Simulation summary

| crystal | case | functional | remark | result |
|---|---|---|---|---|
| amorphous Al2O3 with 7.2 OH/nm² | reaction O-H* + Ru(tmm)(CO)3 → O-Ru(CO)3(tmm·H)* (Ru(tmm)(CO)3 = tricarbonyl(trimethylenemethane)ruthenium) at a full inhibitor layer of (dimethylamino)trimethylsilane (bound by SiMe3(NMe2) + H* → SiC3H9* + C2H7N; 2.7 per nm²), less one molecule per cell,, 1.11 nm² cell, gas at 10 Pa | transition-state theory on r2SCAN+rVV10 | not checked against measurements; one patch of a glass that a learned potential made; the slab has a lower form; with estimated vibrations | k_B T² d ln k/dT for the reaction from the adsorbed state at 250 °C 1.25 eV; log10(ν / s⁻¹) of the reaction out of the adsorbed state at 250 °C 12.4; log10 of the surface reaction rate constant relative to the adsorbed state, k in s⁻¹, T = 250 °C 0.3; log10 of the backward rate constant (s⁻¹) at 250 °C 3.2; log10 of the gross forward rate per site in s⁻¹ at 250 °C, not corrected for the reverse reaction -7.1 |
| clean W(110) surface | reaction SiH(NMe2)3 → Si(NMe2)3* + H* (SiH(NMe2)3 = tris(dimethylamino)silane) at a full inhibitor layer of aniline (bound by aniline → C6H6N* + ½ H2; 2.0 per nm²), 1.48 nm² cell, gas at 10 Pa | transition-state theory on r2SCAN+rVV10 | not checked against measurements; its electronic state is in doubt; with estimated vibrations | k_B T² d ln k/dT for the reaction from the adsorbed state at 250 °C 0.48 eV; log10(ν / s⁻¹) of the reaction out of the adsorbed state at 250 °C 10.3; log10 of the surface reaction rate constant relative to the adsorbed state, k in s⁻¹, T = 250 °C 5.7 |